Simulation summary

Ru3CoNi2 (Pmmm)
functional: r²SCAN
density of states within about 0.2 eV of the Fermi energy: 1.077 states/eV per atom
DOS spin polarization near EF: -3.87 %
largest atomic spin magnetic moment: 1.753 Bohr magnetons

AgLi3Cl4 (I-42m, tetragonal)
functional: HSE
calculated direct band gap: 5.186 eV